DFT results

crystal  case  functional  remark  result
initially unpassivated NiAl(110) with fluorine adsorbed to an areal density of 13.0 atoms/nm²  0.92 nm² cell  r2SCAN+rVV10  a rebuilt layer, which a real surface needn't reach  pre-modification mean Bader charge of surface Al that becomes bonded to 1 added F 2.00 e; mean Bader charge of surface Al bonded to 1 added F, after modification 1.94 e; average backbond length to Ni before the modification for surface Al bound to 1 of the added F (intact backbonds only) 2.461 Å; mean Al–Ni back-bond length after modification, intact back bonds of surface Al bonded to 1 added F 2.563 Å
TiN(100), initially unterminated, after 8.4 N/nm² were exchanged for 3 F each  0.71 nm² cell  r2SCAN+rVV10  a rebuilt layer, which a real surface needn't reach  mean Bader charge on the unmodified surface, lifted Ti bonded to 5 added F 1.84 e; final mean Bader charge on lifted surface Ti with 5 bonds to added F 2.06 e